Calculated properties

Crystal; Case; Method; Remark; Log10 of the reaction probability per collision from the gas (300 °C, if the layer doesn't block it)
decomposition of surface-bound RuO2 to surface-bound RuO and O on Ru(0001) with 5.9 coadsorbed I atoms per nm²; cell cross-section 1.02 nm^2; harmonic transition-state theory on RPBE//rev-vdW-DF2; "the barrier may be too high, as the path starts above the reactants' lowest state; any barrier to entering the layer is left out"; 0.0
the reaction cyclo[C(CCH)CHCHCHCHCH]* → cyclo[C(CCH)CCHCHCHCH]* + H* on Mo(110) precovered with 10.7 O per nm²; 1.12 nm² cell; harmonic transition-state theory on RPBE//rev-vdW-DF2; "the layer has a lower arrangement that the search missed; the layer rearranges into a higher form than its reference, and a lower one may exist; any barrier to entering the layer is left out"; -0.6
reaction Rh(acac)(cod)* → Rh(CH3C(O)CHC(CH2)O)(cod)* + H* on Rh(111) precovered with 2.5 CH3 per nm²; 1.57 nm² cell, acac: acetylacetonate, cod: 1,5-cyclooctadiene; harmonic transition-state theory on optB88-vdW//rev-vdW-DF2; "the same calculation in rev-vdW-DF2 missed its lab check on clean surfaces' barriers; the search may have missed a lower arrangement of the layer; any barrier to entering the layer is left out; may be too fast, as any rise to the separated fragments isn't counted"; 0.0
O2(ads) → 2 O(ads) on Ir(111) with 9.7 preadsorbed O atoms per nm²; cell cross-section 1.03 nm^2; harmonic transition-state theory on optB88-vdW//rev-vdW-DF2; "the same calculation in rev-vdW-DF2 missed its lab check on clean surfaces' barriers; the barrier may be too high, as the path starts above the reactants' lowest state; the layer rearranges into a higher form than its reference, and a lower one may exist; the search may have missed a lower arrangement of the layer; any barrier to entering the layer is left out"; -3.1